1. the reactant complex of the gas-phase protolysis Ti(NH2)F3 + NH3 → Ti(NH2)2F2 + HF, singlet: ωB97X-D3(BJ) Ti–F distance (bond broken in the reaction) 1.79 angstrom, Mayer bond order of the Ti–F bond broken in the reaction 0.89, H–N distance (bond broken in the reaction) 1.02 angstrom, Mayer bond order of the H–N bond broken in the reaction 0.98, titanium–nitrogen distance for the bond that the reaction forms 2.31 angstrom, Mayer bond order of the new Ti–N bond made by the reaction 0.35